Simulation summary

compound & symmetry & system & experiment & functional & remark & result \\
\hline
Ag2InSe2S(010) surface & Cc & 18.7 Å film & - & GGA-PBEsol & - & density of states within about 0.2 eV of the Fermi level 0.593 states/eV per atom \\
Ga2AlB2P5 & Cm & point defect Cd_Ga (site 2 of 2), 1 in 10 & - & HSE06 hybrid DFT & - & calculated widest gap near the Fermi level 1.163 eV; calculated gap between filled and empty levels 0.000 eV \\
W2MoVO8(010) surface & Cmmm & 3.4 Å film & - & WC & doubtful & net magnetic moment 0.46 μB/atom \\
Ni2SnSb & Pbcm & - & - & HSE06 hybrid DFT & - & calculated band gap 0.00 eV \\
BaSrPBr & R3m & - & - & DFT-LDA & doubtful & hole mass (harmonic mean over directions) 1.500 m_e \\
SbGaTe3 & P-1 & - & - & rVV10 & - & density of states within about 0.4 eV of the Fermi level 0.233 states/eV per atom \\
Au3In4Sn2 & I-4m2 & (100) surface, 4.6 Å film & - & GGA-PBEsol & - & density of states within about 0.2 eV of the Fermi level 0.537 states/eV per atom \\
PtGeTe & Pca21 & - & - & HISS & - & calculated widest gap near the Fermi level 0.477 eV; calculated gap between filled and empty levels 0.477 eV \\
InGaAsSb & P-4m2 & Sn substituting for As (next to 4 Ga), 1 in 8 & - & r2SCAN meta-GGA & - & substitution energy 0.99 eV \\
MgScZr(001) surface & P4/nmm & 13.4 Å film & - & HSE06 hybrid DFT & - & calculated band gap 0.00 eV \\
orthorhombic CuGeO3 & - & point defect Pb_Ge, 1 in 8 & - & r²SCAN+rVV10 & not the ground state & net spin moment of the cell 8 μB; largest spin moment on one atom 0.715 μB \\
TiCo6Al & P4/mmm & - & - & r2SCAN meta-GGA & doubtful & density of states within about 0.4 eV of the Fermi level 0.713 states/eV per atom; spin polarisation near the Fermi level -64.17 %; largest spin moment on one atom 1.541 μB \\
Y3Pt2Zn9 & C2/m & neutral point defect Pt_Zn (5-fold site), 28-atom cell & - & r²SCAN+SOC & - & density of states within about 0.4 eV of the Fermi level 0.443 states/eV per atom \\
Hf2TaMoSi2 & Pmc2_1 & point defect Nb_Ta, 1 in 4 & - & HSE12s & - & density of states within about 0.4 eV of the Fermi level 0.219 states/eV per atom \\
SiP & R3m & sheet, 1 layer & - & CHGNet 0.3.0+D3(BJ) (machine-learned potential) & - & cleavage energy 0.31 J/m2 \\
Fe3Co3Ni & I4mm & - & - & r2SCAN meta-GGA & - & formation energy -0.03 eV/atom \\
CsRbAuCl(11-20) surface & R3m & 9.6 Å film & - & HSE06 hybrid DFT & - & mean distance to the nearest neighbour 3.327 Å; distance between the film's outermost nuclei 7.654 Å; shortest distance between two atoms 3.217 Å \\
MgGdIn & P-62m & neutral point defect Ar_i, 27-atom cell & - & GGA-PBEsol & doubtful: the average over energy may be far from the value at the Fermi level itself, and can even change the other way & density of states within about 0.4 eV of the Fermi level 1.375 states/eV per atom; spin polarisation near the Fermi level -63.20 % \\
MgTiCu4 & F-43m & neutral point defect V_Cu, 24-atom cell, from the pure elements & - & rev-vdW-DF2 & doubtful: it includes the strain energy of another functional's geometry & formation energy 1.21 eV \\
FeAl6Si2 & P-62m & - & - & PBEsol+DMFT & - & calculated band gap 0.00 eV \\
VSi2O6 & C2/c & - & - & r2SCAN meta-GGA & - & formation energy -2.82 eV/atom \\
Rb2TcBr2I4(001) surface & C2/m & 18.9 Å film & - & DFT-LDA & doubtful: it includes the strain energy of another functional's geometry & surface energy 0.11 J/m2 \\
Ge4Te3SSe4 & P1 & - & - & PET-MAD-S 1.6+D3(BJ) (machine-learned potential) & - & volume 29.8 Å³/atom \\
Sb4SSeTe4 & - & neutral point defect V_Sb (site 2 of 4) in a sheet, 20-atom cell & - & HSE06 hybrid DFT & doubtful & net spin moment of the cell 0.000 μB; largest spin moment on one atom 0.001 μB \\
W2CrTeO12 & P1 & neutral point defect O_i, 32-atom cell & - & GGA-PBEsol & doubtful: the cell isn't fully relaxed & net spin moment of the cell 2 μB; largest spin moment on one atom 0.697 μB \\
TiSnS3Se & - & neutral S vacancy (site 2 of 3) in a sheet, 36-atom cell, from the pure elements & - & r2SCAN meta-GGA & - & formation energy 0.37 eV \\
A15 V3Au & - & point defect Fe_Au, 1 in 8 & - & AM05 & - & density of states within about 0.4 eV of the Fermi level 1.347 states/eV per atom \\
W3Mo2Si10 & I4/mmm & As substituting for Si (site 3 of 5), 5% As & - & GGA-PBEsol & - & density of states within about 0.4 eV of the Fermi level 0.168 states/eV per atom \\
Pt2PdIn4 & R-3m & (10-11) surface, 7.2 Å film & - & HISS & - & calculated band gap 0.00 eV \\
WTiSi3C5 & P3m1 & neutral point defect V_Si (site 3 of 3), 40-atom cell & - & HSE06 hybrid DFT & - & density of states within about 0.4 eV of the Fermi level 0.207 states/eV per atom \\
wurtz-kesterite Li2ZnGeSe4 & - & point defect Pb_Li (site 1 of 2), 1 in 8 & - & r2SCAN meta-GGA & - & substitution energy 2.78 eV \\
wurtzite CdO(11-20) surface & P6_3mc & 14.5 Å film & CdO (Fm-3m): mean surface energy 0.5 J/m² (rough surface enthalpy from heat of dissolution of powder, heat of solution calorimetry) & HISS & doubtful: it includes the strain energy of another functional's geometry & surface energy 0.91 J/m2 \\